Simulation summary

| Compound | Space group | System | Functional | Remark | Semilocal ionisation energy [eV] | Semilocal electron affinity [eV] |
|---|---|---|---|---|---|---|
| LuMgAl<sub>3</sub>Te<sub>3</sub>S<sub>4</sub> | P-3m1, #164 | (0001)-oriented surface | r²SCAN+rVV10 | about 2.3 eV more on a face of like energy | 5.22 | 3.05 |
| PbGe6O14 | C2/m | (172) surface | r²SCAN+rVV10 | - | 7.89 | 6.30 |